Q: What does harmonic transition-state theory on RPBE//rev-vdW-DF2 give for H2* dissociation to 2 H* on NH/Ir(111) at a coverage of 7.8 NH/nm² (in-plane cell area 1.03 nm²) (remark: the layer rearranges into a lower form than its reference; the layer has a lower arrangement that the search missed; the barrier may be too high, as the path starts above the reactants' lowest state; counts from the reactant's rearranged layer; the top may be too high, as its layer is in a higher form than the reactant's; the saddle is mainly another motion than the bond's breaking)?
A: The log10 k_f(200 °C) in s⁻¹ is 6.4, the log10 k_f(300 °C) in s⁻¹ is 7.5 and the log10 k_f(400 °C) in s⁻¹ is 8.2.

Task: estimate the harmonic transition-state theory on rev-vdW-DF2 result for *CH3CH2OH → *CH3CH2O + *H on CH2CHCHCH2*-precovered Mo(110), 1.8 CH2CHCHCH2* nm⁻² (in-plane cell area 1.12 nm²) (remark: this method missed its lab check on clean surfaces' barriers; the layer has a lower arrangement that the search missed).
Answer: log10 k_f(200 °C) in s⁻¹ 12.3, log10 k_f(300 °C) in s⁻¹ 12.5, log10 k_f(400 °C) in s⁻¹ 12.6 and lg(k_rev/s⁻¹) at 300 °C, site-normalised, unit coverages -3.5